Within HSE06 on r2SCAN geometries, a Ga atom (bonded to 4 O at 1.81 to 1.89 Å) in underdense amorphous InGaZnO4 of density 4.75 g/cm³ (sample 1, generated by quenching, no defect introduced) (remark: such values missed their lab check; a learned potential made the glass) is found to have a ⁷¹Ga quadrupolar coupling constant C_Q of -15.7 MHz.

A Ga atom (bonded to 5 O; 3.85 Å from the defect) at an O vacancy (charge 0; the missing O was bonded to 3 Ga; nearest metals Ga at 1.7 Å, Ga at 1.9 Å, Ga at 3.1 Å, Ga at 3.2 Å and Ga at 3.7 Å) in amorphous Ga2O3 was studied in LAK on r2SCAN geometries (remark: such values missed their lab check; a learned potential made the glass; includes a lasting rearrangement of the glass), where its ⁷¹Ga quadrupolar coupling constant C_Q equals 9.2 MHz.